Compound, Space group, Case, Theory, Remark, Surface energy σ [J/m2], measured
β-SbO2, C2/c, "(110) surface, 10.1 Å film", PBE, doubtful: it includes the strain energy of another functional's geometry, 1.09, -
(11-20) ordered Mg₀.₅Hg₀.₅Te surface, R3m, 9.2 Å film, r2SCAN, -, 0.26, -
(11-20) ScYAlN₃ surface, P3m1, 6.3 Å film, LDA, -, 2.23, -
B2 CoFe, Pm-3m, "(110) surface, 15.8 Å film", PBEsol, -, 2.65, -
(001) TiGeSi surface, C2/c, 4.3 Å film, PET-OMAD-S (machine-learned potential), -, 1.68, -
(100) ordered In₀.₆Al₀.₄P surface, I-4m2, 4.0 Å film, r2SCAN, doubtful: it includes the strain energy of another functional's geometry, 0.67, -
(110) half-Heusler lithium zinc phosphide surface, -, 6.1 Å film, r2SCAN+D3(BJ), -, 0.93, -
Al, Fm-3m, "(111) surface, 11.6 Å film", LDA, -, 1.00, Al (Fm-3m): mean surface energy = 0.98 J/m²
(11-20) LiPd surface, P-6m2, 6.9 Å film, PBE, doubtful: it includes the strain energy of another functional's geometry, 1.11, -
BaSe2, C2/c, "(010) surface, 7.2 Å film", LDA, -, 0.69, -
CuInSe2, R3m, "(11-20) surface, 8.2 Å film", r2SCAN, doubtful: it includes the strain energy of another functional's geometry, 0.34, -
(100) BaSrBi surface, I4/mmm, 10.2 Å film, LDA, doubtful: it includes the strain energy of another functional's geometry, 0.59, -
zirconia (ZrO₂), P4₂/nmc, "(100) surface, 7.2 Å film", rigid-ion Morse (force field), doubtful, 2.43, "ZrO2 (tetragonal, P42/nmc): mean surface energy = 0.9 J/m² (nanostructure, surface enthalpy, nanocrystalline samples, area from XRD crystallite size, oxide melt solution calorimetry)"
In5N2As3, R3m, "(11-20) surface, 5.9 Å film", PET-OMAD-S (machine-learned potential), -, 0.48, -
Th2Ag, I4/mcm, "(101) surface, 9.1 Å film", PBEsol, -, 1.37, -
(110) Ta₂V₃CN₄ surface, I4/mmm, 6.3 Å film, r2SCAN, doubtful: it includes the strain energy of another functional's geometry, 1.33, -